NbSO (#6) by rVV10 (remark: doubtful: the cell and its end members may not have kept one structure) => mixing energy relative to NbO₂ and NbS₂ in the R3m structure 1.227 meV per atom